Computed values

- Na5LiC6O12 (P-1): r2SCAN+rVV10 bulk modulus 45 GPa
- Ac3O6B (Cmc21): r²SCAN shear modulus 24 GPa, Young's modulus 65 GPa